First-principles data

When an O atom (bonded to 2 Ga and 1 Zn at 1.84 to 2.03 Å) in a-GaZnO (Ga:Zn = 2:1) (defect-free, melt-quenched sample 8) is calculated with LAK on r²SCAN geometries (remark: such values missed their lab check; a learned potential made the glass), the ¹⁷O quadrupole coupling C_Q (eQV_zz/h) is 5.08 MHz.
When wz-AlN with Y on 16.7% of all cation sites, ordered into alternate cation layers along c (fully relaxed Al40Y8N48 supercell) is calculated with HSE06 on r²SCAN+rVV10 geometries (remark: this method missed its lab check), the calculated bandgap (counting any defect levels) is 4.26 eV.
When an intermediate of the gas-phase protolysis TiCpCl3 + N2H4 → Ti(NH2NH)CpCl2 + HCl (spin singlet, having only the reactant's H-N and the product's Ti-N among the reacting bonds) is calculated with ωB97X-D3(BJ), the entropy relative to the separated reactants at 298 K and 1 bar is -197.8 J/(mol K), the Cl···H separation in the additional bonding contact between the reactants is 2.03 Å, the Mayer bond order of the extra chlorine–hydrogen bond connecting the two reactant fragments is 0.25 and the Hirshfeld partial charge summed over the first reactant's atoms is -0.38 e.
When amorphous Ta75Si25 with one Ta atom replaced by P (avg. over sites) is calculated with PBEsol on r²SCAN geometries (remark: not checked against measurements; a learned potential made the glass; only 2 sites gave a value; sites were chosen for an easy hop of the host's atom), the binding energy to a neighboring Ta vacancy (positive = attractive) is -0.16 eV, the migration barrier into a neighboring Ta vacancy is 0.86 eV and the activation energy of the vacancy hop relative to that of Ta itself (difference in barriers minus vacancy binding) is 0.63 eV.
We ran B3LYP-D4/C-PCM on the fourth transition state in the aqueous cleavage of the Si-O bond of SiF3-OH by water (helped by H3PO4) (3 further explicit waters, etchant at 1 mol/L, associative path; at this point: Si-O breaks) and found that its Si–O distance to the leaving group is 2.195 Å and its imaginary frequency magnitude is 135 1/cm.
We ran RPBE ΔSCF on r²SCAN+rVV10 geometries on a Hf atom (in C8H21HfO4; bonded to 4 O, and to 3 Ru of the surface) of reacted Hf(OEt)4 (turned into C8H21HfO4 (with H from the slab, on Ru)) on Ru(0001), with a full layer of H in fcc hollows (coverage 0.63 per nm²) (remark: its lab check passed, but had no case like this; its calibration, in a metal, may not carry over; other products may be lower; less sure for a transition metal in a compound) and found that its Hf 4f7/2 BE (vs. E_F, one-point calibration to experiment) is 15.40 eV.
When bond scission in adsorbed CH2C(CH2)NH yielding CH2C(CH2)N* + H* on the Ni/Si termination of NiSi(010) (Miller indices for b < a < c) is calculated with rev-vdW-DF2 (remark: this method missed its lab check), the transition-state energy relative to the adsorbed reactant is 1.16 eV.
We ran HSE06 hybrid DFT on the silicon-zirconium pair (Si_Al–Zr_Al) in aluminum nitride AlN (charge +1, spin 1/2, about C1 symmetry, nucleus: Si with 4 N at 1.73 to 1.79 Å, part of the defect, 3.25 Å from the atom with the most spin) and found that its local spin population from Voronoi analysis is 0.013 electrons, its s-orbital spin population in the atom's PAW sphere is 0.004 electrons, its PAW-sphere p spin population of the atom is 0.005 electrons and its atomic d spin population ρ_d (PAW sphere) is 0.002 electrons.
We ran HSE06 ΔSCF on r²SCAN+rVV10 geometries on a C atom (bonded to 3 H and C; one of 9 alike) of intact adsorbed Ga(tBu)3 on α-cristobalite SiO2(101) slab with single (Q3) silanols at a coverage of 4.9 nm⁻² (surface coverage 0.61 nm⁻²) (remark: not checked against measurements) and found that its core-level C 1s binding-energy shift (relative to C bonded to 3 H and C in gaseous Ga(tBu)3, a mean over 9 such atoms) is -0.67 eV.
When the reaction W-O + HF → W-F + H-O of one molecule with one W-O bond in a-WO3 (for one representative 1.93 Å W–O bond, attacked W coordinated by 6 O, leaving O by 2 W, W–O–W angle 109°) is calculated with r²SCAN+rVV10 (remark: a learned potential made the glass; its cells are open ones, with large voids; the attacked bond doesn't fully break), the zero-point energy (ZPE) contribution to the transition state energy, referenced to the isolated molecule and the empty glass is 0.00 eV and the zero-point energy correction to the reaction energy (relative to the free gas and the empty glass) is 0.11 eV.
We ran RPBE//rev-vdW-DF2 on CH2CHCC adsorbed on Si/Ti-terminated C54-TiSi2(131) (axes a < b < c) (remark: the same calculation in rev-vdW-DF2 missed its lab check) and found that its E_form using CH4 gas and H2 gas as references is 5.28 eV.
We ran r²SCAN+rVV10 on GaN (wurtzite), Zn content 8.33% and Ti content 8.33% of cation sites (film orientation (0001), 0% biaxial strain, single quasi-random Ga40Zn4Ti4N48 supercell, lowest unconstrained path located for switching 48 formula units) (remark: not checked against measurements) and found that its switching barrier E_b is 105.8 meV per formula unit.